Computed values

formula; space group; system; method; mean atomic volume [Å3/atom]
CrTi4; I4/m; +1.5% isotropic strain within the (001) plane; r2SCAN meta-GGA; 16.3
WMo3O6; R3; -; HSE06 hybrid DFT; 10.3
Ba2H2O2ClBr; P3m1; -; r2SCAN meta-GGA; 22.9
GaScN2; Cm; -; HSE06 hybrid DFT; 12.5
W2YSi2C; P4/mmm; -; DFT (PBEsol); 15.4
AlNbO4; Cmmm; +1.5% uniaxial strain along [100]; SCAN; 10.4
AlAgPdHf; F-43m; 5 GPa; DFT-LDA; 15.7
AuAg2Zn; I-4m2; -; LAK; 18.1